DFT results

Formula & Symmetry & System & Method & Remark & Result \\
\hline
Ru$_4$Ni$_3$(001) slab & C2/m & 7.6 Å film & DFT (LDA) & - & density of states within about 0.2 eV of the Fermi level 1.417 states/eV per atom \\
Ge$_6$Si$_5$C$_3$ & Cm & P atom occupying a C lattice site (next to 4 Ge), 1 in 6 & DFT (r2SCAN) & - & density of states within about 0.4 eV of the Fermi level 0.117 states/eV per atom \\
BaHgAsF & P4/nmm & (100) surface, 8.9 Å film & DFT-PBEsol & - & electron affinity 2.83 eV \\
Sr$_3$CaFe$_4$O$_{12}$ & Amm2 & neutral O vacancy defect (site 5 of 5), 40-atom cell, from the pure elements & hybrid DFT (HSE06) & doubtful: it includes the strain energy of another functional's geometry & formation energy -0.06 eV \\
NbGe(001) slab & P2$_1$3 & 15.3 Å film & HISS & doubtful: it includes the strain energy of another functional's geometry & surface energy 1.98 J/m² \\
Bi$_2$WO$_6$ & Aea2 & Ti atom occupying a W lattice site, 1 in 4 & hybrid DFT (HSE06) & - & computed widest gap near the Fermi level 2.405 eV; computed gap between filled and empty levels 2.405 eV \\
Ag$_2$HgGeS$_2$Se$_2$(110) slab & Fmm2 & 14.4 Å film & DFT (r2SCAN) & - & surface energy 0.44 J/m² \\
HfSb$_2$ & P4/nmm & Ta atom occupying a Hf lattice site, 1 in 8 & DFT (r2SCAN) & - & lattice constant a 4.112 Å; lattice constant c 8.521 Å; mean distance from the doped site to its 9 nearest neighbours 3.018 Å; change in volume per atom -0.869 % \\
monoclinic As$_2$Te$_3$ & - & Lu atom occupying a Te lattice site (site 3 of 3), 1 in 18 & r²SCAN+D3(BJ) & doubtful & substitution energy -1.79 eV \\
Ta$_4$In(100) slab & C2/m & 13.5 Å film & hybrid DFT (HSE06) & doubtful: it includes the strain energy of another functional's geometry & surface energy 3.56 J/m² \\
Zr10CrSb4As & C2 & neutral Sb interstitial, 32-atom cell, from the pure elements & AM05 & doubtful: it includes the strain energy of another functional's geometry & formation energy 1.47 eV \\
H$_4$CdCN$_2$OCl$_2$ & P$\bar{1}$ & Br atom occupying a Cl lattice site (2-fold site), 1 in 8 & r²SCAN+D3(BJ) & - & substitution energy 0.35 eV \\